First-principles data

PBEsol run on Ba2FeNbO6 [P4/mmm] (remark: not the ground state) finished: DOS within ~0.4 eV of E_F = 0.209 states/eV per atom, spin polarization near E_F = -35.48 %, maximum spin magnetic moment on a single atom = 3.294 μ_B
PBEsol run on A15 Nb3Ge [Pm-3n], neutral Nb vacancy, 32-atom cell (remark: doubtful) finished: DOS within ~0.4 eV of E_F = 0.947 states/eV per atom
PBEsol run on IrCo₃ [P6̄m2] finished: DOS within ~0.4 eV of E_F = 1.166 states/eV per atom, spin polarization near E_F = -15.91 %, maximum spin magnetic moment on a single atom = 1.666 μ_B
LDA run on Sn₄SiGe₃ [P3m1], point defect Mn(Si), under +3% of biaxial strain in the (0001) plane (on the ordered crystal's own axes), 1 in 4 finished: DOS within ~0.4 eV of E_F = 0.236 states/eV per atom, spin polarization near E_F = 4.46 %, net spin magnetisation per cell = 3.566 μ_B, maximum spin magnetic moment on a single atom = 3.720 μ_B
r2SCAN run on TaNbS₃Se [P3m1], neutral point defect v(Nb), 24-atom cell finished: DOS within ~0.4 eV of E_F = 0.589 states/eV per atom
LDA run on C54 titanium digermanide finished: DOS within ~0.4 eV of E_F = 0.362 states/eV per atom
r2SCAN run on In2MnFeO6 [P-6m2], neutral O interstitial, 30-atom cell (remark: not the ground state; doubtful) finished: DOS within ~0.4 eV of E_F = 0.122 states/eV per atom, spin polarization near E_F = 22.56 %
PBEsol run on orthorhombic osmium diboride, point defect Pt(Os), 1 in 8 finished: DOS within ~0.4 eV of E_F = 0.273 states/eV per atom
PBE+D3(BJ) run on ZrTiS₂Se₂ [P3̄m1], point defect P(Se), 25% P finished: DOS within ~0.4 eV of E_F = 0.305 states/eV per atom
PBE run on Ti₃Al₅ [Pmmm], point defect Pb(Al) (site 1 of 4), 1 in 20 finished: DOS within ~0.4 eV of E_F = 0.583 states/eV per atom
PBEsol run on NbTi₃Si₄ [Pmmm], point defect Hf(Ti) (site 1 of 3), under +1% of biaxial strain in the (001) plane (on the ordered crystal's own axes), 8.33% Hf finished: DOS within ~0.4 eV of E_F = 0.601 states/eV per atom
PBE run on InGaPSb [R3m], point defect Pb(In), 1 in 7 finished: DOS within ~0.4 eV of E_F = 0.184 states/eV per atom